Calculated properties

Compound, Symmetry, Case, Method, Remark, Formation energy [eV/atom], experiment
Lu3AsS2, No. 164, -, DFT (LDA), -, -1.91, -
Co3TlAl2, No. 123, -, PET-OMat-S (machine-learned potential), -, -0.15, -
Mg2Zn3O5, No. 119, -, DFT-r2SCAN, -, -2.15, -
NbTi2C2, No. 166, -, DFT-HSE06, -, -0.83, -
Ag4CaSb2, R-3m, -, DFT-r2SCAN, -, -0.32, -
C2Cl4S2, No. 14, -, PET-MAD-S 1.6+D3(BJ) (machine-learned potential), -, -0.06, -
ZrC, No. 191, -, revTPSS, doubtful: it includes the strain energy of another functional's geometry, -0.31, ZrC (Fm-3m): formation enthalpy = -196.65 kJ/mol (298 K)
Zr2ZnIn, Cmmm, -, RPA@r²SCAN, -, -0.30, -
AlSBr, No. 156, -, rev-vdW-DF2, -, -1.28, -
YSc2Ga3N6, No. 164, -, rMS-RPBEl, -, -0.73, -
La2O2ClBr, No. 99, -, DFT-HSE06, -, -3.29, -
HfZrVN2, No. 160, -, DFT-HSE06, -, -1.33, -
Cd2HgZnTe4, No. 156, -, rMS-RPBEl, -, -0.37, -
Lu2TeSeH2, P-6m2, 2 + 2 superlattice, PET-OMat-S (machine-learned potential), -, -1.21, -
TiAgNiAl, No. 216, -, MACE-MPA-0 (machine-learned potential), -, -0.27, -
VPt5, Cmmm, -, DFT-r2SCAN, -, -0.39, -